Computed values

| formula | symmetry | system | theory | result |
|---|---|---|---|---|
| Cs2AcLaSe4 | P2/m | - | PET-MAD-S 1.6 (machine-learned potential) | Debye temperature derived from elastic moduli 192.4 K |
| Ru3Zn | P-6m2 | +2% equibiaxial strain in (10-10) | HISS | cell volume per atom 13.6 Å³/atom |